First-principles data

| crystal | space group | case | theory | remark | ΔE relative to the P4/mmm ordered structure (100% unlike pairs) [meV/atom] |
|---|---|---|---|---|---|
| tetragonal Sr$_4$CuAuAs$_2$ | P4/mmm | P4/mmm order with 33% unlike pairs | SevenNet-l3i5 (machine-learned potential) | - | 19.70 |
| orthorhombic ScPd$_4$ZnGa$_2$ | Immm | - | r²SCAN-L | doubtful: it includes the strain energy of another functional's geometry | 15.96 |